TiV2Ir (space group F-43m) by DFT-r2SCAN → volume 13.9 Å³ per atom
SiBiTe3 (space group P-31m), two-dimensional crystal, 1 layer by r²SCAN+D3(BJ) → formation energy -0.14 eV per atom